Compound  Space group  Case  Functional  Result
BSe  -  sheet, bilayer, one layer rotated by 180°, Se at the hollow site  HSE06+D3  cell length a 3.219 Å; mean nearest-neighbor separation 1.894 Å; thickness d from the bottommost to the topmost atom 10.95 Å
tetragonal BSi$_{2}$As  I-42d, No. 122  -  HSE06 hybrid DFT  cell length a 5.071 Å; c-axis lattice parameter 10.02 Å; volumetric mass density 3.657 g cm⁻³; mean nearest-neighbor separation 2.112 Å; average bond length from Si to its 2 closest atoms 2.021 Å